Calculated properties

## KIr₄O₈ in I4/m, -3% biaxial strain in the (001) plane
DFT-PBE results
electronic density of states near the Fermi level (within about 0.4 eV): 0.510 states/eV per atom
direction-averaged in-plane stress σip (positive for tension): -6.718 GPa

## CoPt₃Si₄ in Pm
DFT (LDA) results
remark: doubtful: it includes the strain energy of another functional's geometry
formation enthalpy: -0.7 eV atom⁻¹

## W3MoS5Se3 in Pm, at 2 GPa
GFN1-xTB (tight binding) results
volume: 17 Å^3/atom

## CsSnIBr₂ perovskite in P4/mmm, +2% uniaxial strain along [110]
DFT-PBE results
E_strained − E_unstrained: 1.045 meV per atom
tension-positive uniaxial stress: 0.390 GPa

## Zr₂CoCu in Pm, -0.75% uniaxial strain along [001]
DFT (LDA) results
electronic density of states near the Fermi level (within about 0.2 eV): 0.894 states/eV per atom
average Fermi velocity: 2.333 10⁵ m/s

## ScYAlN3 in P3m1
DFT-PBEsol results
remark: doubtful: the gap is so narrow that the bands may be inverted
hole conductivity effective mass (directional harmonic mean): 0.427 m_e

## TlI in Fm-3m
PET-MAD-S 1.6 (machine-learned potential) results
incompressibility: 15 GPa
experimental value: TlI (Cmcm): bulk modulus 17.1 GPa

## WC-type NbN in P-6m2
DFT-PBEsol results
volumetric mass density: 8.328 g/cm^3
nearest-neighbor distance averaged over all atoms: 2.216 Å
unit-cell parameter a: 2.935 Å
c: 2.857 Å
shortest distance between niobium and a neighbouring atom: 2.216 Å
experimental value: a = 2.95, c = 2.772 Å (WC type, N-deficient, NbN0.80-NbN0.90); NbN (fcc, Fm-3m): density 8.47 g/cm³

## Sn₆MgZnO₈, freestanding sheet, +4% biaxial strain in its plane
DFT-r2SCAN results
calculated Eg (direct): 2.929 eV

## TiNbCo₄ in F4̄3m
PET-OMat-S (machine-learned potential) results
formation enthalpy: -0.2 eV atom⁻¹

## Ni₃In₂Sb₂ in Cm, +1.5% biaxial strain in the (010) plane
PET-OMat-S (machine-learned potential) results
volume: 18 Å^3/atom

## Ir in Fd3̄m
PW91 results
electronic density of states near the Fermi level (within about 0.2 eV): 1.787 states/eV per atom

## HfZrSe₂Te₂ in Pm
DFT (LDA) results
electronic density of states near the Fermi level (within about 0.2 eV): 0.231 states/eV per atom

## MoWS₄, freestanding sheet
RPBE results
electron affinity χ: 4.1 eV

## Ni₂AuInSb in P3m1
MACE-MPA-0 (machine-learned potential) results
softest optical mode frequency at q = 0 (negative if unstable): 61.73 cm⁻¹

## ZrSe₂ in Pca2₁
DFT-PBEsol results
formation enthalpy: -1.2 eV atom⁻¹